{"compound": "SnCoCu4SiS7", "space_group": "P1, no. 1", "method": "r²SCAN", "remark": "not the ground state", "average bond length from Sn to its 4 closest atoms [Å]": 2.446}
{"compound": "ordered Li4Sn0.5Ge0.5O4", "space_group": "Amm2, no. 38", "method": "PBEsol", "average bond length from Sn to its 4 closest atoms [Å]": 1.967}
{"compound": "ordered NaSn0.5Ge0.5F2Br", "space_group": "Pm, no. 6", "method": "HSE06", "average bond length from Sn to its 4 closest atoms [Å]": 2.340, "average bond length from Ge to its 4 closest atoms [Å]": 2.260}
{"compound": "ordered Sn0.5Ge0.25Si0.25O2", "space_group": "C2, no. 5", "method": "PBEsol", "average bond length from Sn to its 4 closest atoms [Å]": 1.956}
{"compound": "Ag2ZnSnO4", "space_group": "Pc", "method": "HSE06", "average bond length from Sn to its 4 closest atoms [Å]": 1.957}
{"compound": "Zn2Sn2AsSb3", "space_group": "C2", "method": "r²SCAN", "average bond length from Sn to its 4 closest atoms [Å]": 2.785}
{"compound": "SnAl2Si3O11", "space_group": "P1, no. 1", "method": "r2SCAN+D3(BJ)", "average bond length from Sn to its 4 closest atoms [Å]": 1.933}
{"compound": "Pb2SnCd3Na3K3S12", "space_group": "C2, no. 5", "method": "r²SCAN", "average bond length from Sn to its 4 closest atoms [Å]": 2.399, "average bond length from Pb to its 4 closest atoms [Å]": 2.493}
{"compound": "Cd2Sn2P3Sb", "space_group": "C2", "method": "r²SCAN", "average bond length from Sn to its 4 closest atoms [Å]": 2.602}
{"compound": "ordered Sn0.25Ge0.25Si0.5O2", "space_group": "P1, no. 1", "method": "r²SCAN", "average bond length from Sn to its 4 closest atoms [Å]": 1.945}
{"compound": "PbSnZn4Te8", "space_group": "Amm2, no. 38", "method": "r²SCAN", "average bond length from Sn to its 4 closest atoms [Å]": 2.791}
{"compound": "PbSnZn2As2Sb2", "space_group": "C2, no. 5", "method": "r²SCAN", "average bond length from Sn to its 4 closest atoms [Å]": 2.738, "average bond length from Pb to its 4 closest atoms [Å]": 2.822}
{"compound": "PbSnLi4S4Se2", "space_group": "Cm, no. 8", "method": "HSE06", "average bond length from Sn to its 4 closest atoms [Å]": 2.468, "average bond length from Pb to its 4 closest atoms [Å]": 2.559}